At the HSE06 on r2SCAN geometries level, an In atom (neighbours O at 2.11, 2.15, 2.18, 2.19, 2.20 and 2.30 Å; nearest metal In at 3.16 Å; 5.14 Å from the defect) at an O vacancy holding one H (charge 0; as H on metal; the missing O was bonded to 2 In and 1 Ga; nearest metals In at 2.1 Å, Ga at 2.2 Å, In at 2.4 Å, Zn at 3.8 Å and In at 3.9 Å) in amorphous In-Ga-Zn oxide (In:Ga:Zn = 10:1:1) (remark: a learned potential made the glass; it may ionize in a larger cell; this form is never the stable one in HSE06) shows a net s spin on the atom (in its PAW sphere) of 0.002 electrons, a net p spin on the atom (in its PAW sphere) of 0.000 electrons and a net d spin on the atom (in its PAW sphere) of 0.000 electrons.